DFT results

## Au5Sn in R32, substitutional Na impurity at the Sn site (NaSn), 1/4 substitution
DFT (PBEsol) results
remark: doubtful
density of electronic states g(E) within roughly 0.4 eV on either side of the Fermi level: 0.324 states/eV per atom

## TiRuPtAl in P4mm
HSE06 hybrid DFT results
density of electronic states g(E) within roughly 0.4 eV on either side of the Fermi level: 0.304 states/eV per atom

## Pd6CuIn5 in C2/m, neutral Pd vacancy (next to 2 Cu, 6 In and 6 Pd), 24-atom cell
HSE06 hybrid DFT results
density of electronic states g(E) within roughly 0.4 eV on either side of the Fermi level: 0.303 states/eV per atom

## LaYCu2 in Fm-3m, substitutional Au impurity at the Cu site (AuCu), 1/16 substitution
DFT (PBEsol) results
density of electronic states g(E) within roughly 0.4 eV on either side of the Fermi level: 0.889 states/eV per atom